{"formula": "Hf2TiWSi8", "sg": "C222", "case": "+2.25% [001]/[100] shear strain", "xc": "GGA-PBEsol", "computed Eg [eV]": 0.00}
{"formula": "ordered AlTe0.5Se0.5", "case": "two-dimensional crystal", "xc": "HSE06", "computed Eg [eV]": 2.59}
{"formula": "In3AlO6", "sg": "R3", "case": "-3.6% biaxial strain in the (0001) plane, other dimensions held", "xc": "GGA-PBEsol", "computed Eg [eV]": 2.21}
{"formula": "MgI2O6", "sg": "P3", "case": "-0.8% biaxial strain parallel to (0001)", "xc": "HSE06@PBE", "computed Eg [eV]": 4.56}
{"formula": "litharge (PbO)", "xc": "PBE+D3", "computed Eg [eV]": 1.35, "experiment": "band gap = 1.92 eV (α-PbO litharge, tetragonal)"}
{"formula": "ilmenite-type LiNbO3", "case": "-2.25% biaxial strain parallel to (0001)", "xc": "LDA", "computed Eg [eV]": 3.90, "experiment": "unstrained LiNbO3 (trigonal, R3c): band gap = 4.0 eV"}
{"formula": "ordered In0.75Ga0.25Se0.75S0.25", "sg": "P3m1", "case": "+0.8% biaxial strain parallel to (0001)", "xc": "HSE06@PBE", "computed Eg [eV]": 0.87}
{"formula": "NaW2O6", "sg": "Fm-3m", "xc": "WC", "computed Eg [eV]": 0.00}